First-principles data

r²SCAN gives a Ga atom (neighbours O at 1.85, 1.85 and 1.86 Å; H at 1.63 Å; nearest metal Zn at 3.17 Å; 1.63 Å from the defect) at an O vacancy holding one H (charge +1; as H on metal; the missing O was bonded to 2 Ga and 1 Zn; nearest metals Ga at 1.8 Å, Zn at 2.0 Å, Ga at 2.8 Å, Zn at 3.2 Å and In at 3.3 Å) in glassy InGaZnO4 (remark: such values missed their lab check; a learned potential made the glass) a C_Q(⁷¹Ga) of -5.6 MHz and a quadrupolar asymmetry parameter ηQ of 0.67.
HSE06 on r2SCAN geometries gives a Ga atom (bonded to 4 O; 3.98 Å from the defect) at an O vacancy (charge +2; the missing O was bonded to 3 Ga; nearest metals Ga at 2.0 Å, Ga at 2.1 Å, Ga at 2.7 Å, Ga at 3.0 Å and Ga at 3.0 Å) in amorphous Ga2O3 (remark: such values missed their lab check; a learned potential made the glass) a C_Q(⁷¹Ga) of -8.1 MHz.